Calculations on triclinic Cu4CoSnSiS7 (space group P1) with r2SCAN+rVV10 (remark: not the ground state; doubtful: it includes the strain energy of another functional's geometry) yield an energy of mixing from Cu4CoSi2S7 and Cu4CoSn2S7 in the C2 structure of 2.629 meV/atom.